Simulation summary

Task: estimate the r2SCAN result for orthorhombic Hf3IrN (Cmcm).
Answer: worst-axis resistivity scaling figure of merit ρ0 × λ 41.8 ×10⁻¹⁶ Ω m²

Q: What does r2SCAN give for Ca2YMg (P4mm)?
A: The worst-axis resistivity scaling figure of merit ρ0 × λ is 37.7 ×10⁻¹⁶ Ω m².

Q: What does r2SCAN give for MgPtSbO6 (P-31c)?
A: The worst-axis resistivity scaling figure of merit ρ0 × λ is 49.8 ×10⁻¹⁶ Ω m² and the current spin polarisation P is -99 %.

Q: What does r2SCAN give for tetragonal SrCu2InS4 (I-42m)?
A: The worst-axis resistivity scaling figure of merit ρ0 × λ is 92.8 ×10⁻¹⁶ Ω m².

Q: What does r2SCAN give for trigonal Ti3Fe8Pt (P3m1)?
A: The worst-axis resistivity scaling figure of merit ρ0 × λ is 22.0 ×10⁻¹⁶ Ω m² and the current spin polarisation P is 40 %.

Q: What does r2SCAN give for orthorhombic V4GaC2 (Cmcm)?
A: The worst-axis resistivity scaling figure of merit ρ0 × λ is 35.7 ×10⁻¹⁶ Ω m².

Task: estimate the r2SCAN result for tetragonal SmPt2Si2 (P4/nmm).
Answer: worst-axis resistivity scaling figure of merit ρ0 × λ 24.3 ×10⁻¹⁶ Ω m²

Task: estimate the r2SCAN result for tetragonal NbRuRhSn (I-4m2).
Answer: worst-axis resistivity scaling figure of merit ρ0 × λ 42.7 ×10⁻¹⁶ Ω m²

Task: estimate the r2SCAN result for orthorhombic AgGaAl14 (Amm2).
Answer: worst-axis resistivity scaling figure of merit ρ0 × λ 8.65 ×10⁻¹⁶ Ω m²

Q: What does r2SCAN give for orthorhombic CrIr (Pnma)?
A: The worst-axis resistivity scaling figure of merit ρ0 × λ is 20.9 ×10⁻¹⁶ Ω m².

Task: estimate the r2SCAN result for tetragonal Nb3As2 (P4/m).
Answer: worst-axis resistivity scaling figure of merit ρ0 × λ 25.6 ×10⁻¹⁶ Ω m²

Q: What does r2SCAN give for rhombohedral Ni3Cu2Ge2 (R-3m)?
A: The worst-axis resistivity scaling figure of merit ρ0 × λ is 14.7 ×10⁻¹⁶ Ω m².